Simulation summary

Task: estimate the MACE-MPA-0 (machine-learned potential) result for Ba3PtO4 (space group I4/mmm).
Answer: atomic volume 19.1 Å3/atom

Q: What does optB88-vdW give for orthorhombic Cu2GeS2Se2Zn (space group Fmm2, No. 42)?
A: The E_form is -0.49 eV/atom.

Task: estimate the DFT (r2SCAN) result for tetragonal Au6CuLiSc4 (space group I4mm, No. 107).
Answer: DOS within ~0.4 eV of EF 0.339 states/eV per atom

Task: estimate the DFT (r2SCAN) result for tetragonal HfN2OZr (space group I4mm, No. 107).
Answer: E_form -2.39 eV/atom

Q: What does DFT (PBEsol) give for trigonal As2La3Sb (space group P-3m1, No. 164)?
A: The elastic stiffness c33 is 99.28 GPa, the elastic stiffness c44 is 54.97 GPa, the Hill-averaged Poisson ratio is 0.263, the polycrystalline longitudinal sound velocity is 4.275 km s⁻¹, the aggregate shear-wave velocity VS is 2.426 km s⁻¹ and the θD from elastic constants is 258.1 K.

Task: estimate the DFT-LDA result for Sr4As (space group Pm-3m) (remark: doubtful: the average over energy may be far from the value at the Fermi level itself, and can even change the other way).
Answer: DOS within ~0.2 eV of EF 1.108 states/eV per atom

Task: estimate the DFT (r2SCAN) result for Mg4PdAl (space group I422).
Answer: bulk resistivity at room temperature 8.3 micro-ohm cm

Q: What does AM05 give for stannite Cu2HgGeS4 (space group I-42m) (+3.38% shear strain between [001] and [110]) (remark: without LO-TO splitting)?
A: The top zone-centre optical mode is 369 cm^-1.